Simulation summary

vacuum-separated HfO₂ (101) slab containing 5 cation planes and constructed from the tetragonal structure (space group P42/nmc), orientation given for a 3.6 × 3.6 × 5.2 Å bulk cell, each surface carrying 6 adsorbed H₂O per 45 Å² / r²SCAN+rVV10 (remark: not checked against measurements) / effective co-ordination number of cation layer 1, counting inwards from each face and averaging the two 6.0 / effective co-ordination number of cation layer 2, counting inwards from each face and averaging the two 6.6 / effective co-ordination number of cation layer 3, counting inwards from each face and averaging the two 6.6